Computed values

Within DD-RSH-CAM, a vacancy on the P sublattice in zinc-blende BP is found to have a double acceptor level (2−/−) above Ev of 1.36 eV and a double acceptor level (2−/−) below Ec of 0.59 eV.